Calculated properties

We ran r2SCAN+rVV10 on a surface Mo atom (bonded to O and 10 Mo, and to N of the adsorbate; 1.0 Å below the adsorbate-free surface's top heavy atom) beside reacted Hf(NEt2)4 (split into C12H30HfN3 (on O) and C4H10N (on Mo)) on Mo(110) with half a monolayer of O adsorbed at three-fold hollows in a (2×1) pattern (coverage 0.55 × 10¹⁴ cm⁻²) (remark: other products may be lower) and found that its bond length Mo-O is 2.07 Å, its shortest bond length Mo-Mo is 2.56 Å, its longest bond length Mo-Mo is 3.23 Å and its bond length Mo-N (to the adsorbate) is 2.15 Å.
When a C atom (in C6H18N3Sn; bonded to 3 H and N; one of 6 alike) of reacted Sn(NMe2)4 (split into C6H18N3Sn (on Ge) and C2H6N (on Ge)) on unpassivated germanium (100) in the p(2×2) tilted-dimer structure (coverage 0.78 × 10¹⁴ cm⁻²) is calculated with HSE06 ΔSCF on r2SCAN+rVV10 geometries (remark: not checked against measurements; other products may be lower), the core-level C 1s binding-energy shift (relative to C bonded to 3 H and N in gaseous Sn(NMe2)4) is -0.60 eV.
We ran r2SCAN on an O atom (bonded to 1 In and 3 Zn; 3.10 Å from the defect) at an O vacancy (charge +2; the missing O was bonded to 4 Zn; nearest metals Zn at 2.5 Å, Zn at 2.6 Å, Zn at 2.6 Å, Zn at 2.9 Å and Zn at 3.0 Å) in amorphous In-Ga-Zn-O (In:Ga:Zn = 5:1:6) (remark: such values missed their lab check; a learned potential made the glass) and found that its quadrupole coupling C_Q of ¹⁷O is -1.31 MHz and its field-gradient asymmetry η is 0.30.
We ran RPBE on r2SCAN geometries on interstitial vanadium diffusion in tetragonal TiAlN2 (I4_1/amd, No. 141) (alloy with ordered site occupancies) (remark: not checked against measurements; a lower, disordered structure isn't counted) and found that its migration barrier (along [001]) is 0.66 eV, its migration barrier (in all three dimensions) is 0.80 eV and its solution energy at the highest saddle (against bulk V) is 8.43 eV.
We ran HSE06 on Si on C's site next to interstitial H in 4H-SiC (P63mc) (on the hexagonal site of C, net spin 1 μB at charge 0 and 0 μB at charge -1, in a metastable form at charge -1) (remark: one charge is never the lowest (negative U)) and found that its transition level above valence band (0/-1) is 1.79 eV and its transition level below conduction band (0/-1) is 1.35 eV.
We ran r2SCAN with half a core hole on an O atom (neighbours Ga at 1.87 Å (which has 4 O), Zn at 1.91 Å (3 O), In at 2.18 Å (5 O), In at 2.48 Å (6 O); 2.47 Å from the defect) at an O vacancy (charge +2; the missing O was bonded to 2 In, 1 Ga and 1 Zn; nearest metals In at 2.3 Å, In at 2.3 Å, Ga at 2.3 Å, Zn at 2.4 Å and Ga at 3.6 Å) in amorphous In-Ga-Zn-O (In:Ga:Zn = 3:2:1) (remark: such values missed their lab check; a learned potential made the glass; includes a lasting rearrangement of the glass) and found that its shift of the onset of the O K-edge absorption (relative to the same atom without the defect) is 0.08 eV and its shift of the centroid of the O K-edge absorption (relative to the same atom without the defect) is -0.09 eV.
We ran r2SCAN ΔSCF on r2SCAN+rVV10 geometries on an Al atom (bonded to 3 C, and to O of the surface) of intact adsorbed AlEt3 on dehydrated a-SiO2 surface carrying free OH groups (1.4 per nm²) alongside strained, exposed Si atoms (coverage 0.69 × 10¹⁴ cm⁻²) (remark: not checked against measurements; one small patch, and a learned potential made the glass; the surface is metastable, as it has a lower form; at best metastable, as a reacted form is lower) and found that its core-level Al 2p3/2 binding-energy shift (relative to Al bonded to 3 C in gaseous AlEt3) is -1.26 eV, its initial-state part of the Al 2p3/2 shift (relative to Al bonded to 3 C in gaseous AlEt3) is -0.51 eV and its final-state (screening) part of the Al 2p3/2 shift (relative to Al bonded to 3 C in gaseous AlEt3) is -0.75 eV.
When the reaction NiCp(NO)(g) + 2 SiH4(g) → NiSi2(s) + 2 C2H2(g) + CO(g) + 3 H2(g) + NH3(g) is calculated with CCSD(T) with measured sublimation enthalpies and rev-vdW-DF2's formation energy of the solid, the reaction enthalpy at 298 K is -0.03 eV.